DFT results

crystal & case & theory & remark & result \\
\hline
otherwise H-terminated Si(001)-2×1 & band of the Si-C stretch of CH bonded to C and Si (mixed with the motion of the slab's own bonds; 2 modes per cell) at the reacting site after the step C2H2(g) → C2H2* (at the two atoms of one dimer (bare Si and bare Si)), supercell cross-section 2.4 nm² & r²SCAN+rVV10 & not checked against measurements; this method's intensities are noisy on Si and Ge, and weak ones by twofold or more; the product may have lower forms & IIR per cell (E ⊥ surface) 4.9 km/mol \\
amorphous SiO2 surface with 4.1 OH groups per nm² & band of the rock of CH3 bonded to Si (mixed with the antisymmetric Si-C stretch of CH3 bonded to Si; the 3rd highest in wavenumber of 3 such; 3 modes per cell) at the reacting site after the step O-H* + SiMe3(OEt) → O-SiMe3* + EtOH, supercell cross-section 1.5 nm² & DFT (PBEsol) & not checked against measurements; one small patch, and a learned potential made the glass; the product may have lower forms; rough, from few k-points & per-cell infrared absorption intensity summed over x and y in the surface plane 5.3 km/mol \\